## triclinic Cd4Zn2Se2Te3S in P1, No. 1, (100) biaxial strain, ε = +2%
HSE06 hybrid DFT results
longest distance from Zn to its first shell of neighbours: 2.726 Å
strain normal to the (100) plane: -1.428 %

## Al3BN2P2 in Cm
PET-OMat-S (machine-learned potential) results
formation energy: -0.71 eV/atom